According to r2SCAN ΔSCF on r2SCAN+rVV10 geometries, a surface Zn atom (bonded to 3 O and F; 1.3 Å below the surface's top heavy atom; one of 6 alike) of fluorinated wurtzite ZnO(0001), with 5.6 bridging F per nm² (remark: its lab check passed, but had no case like this; the slab has an unscreened polarization field) has a final-state contribution to the Zn 2p3/2 core-level shift relative to the substrate peak of 0.30 eV.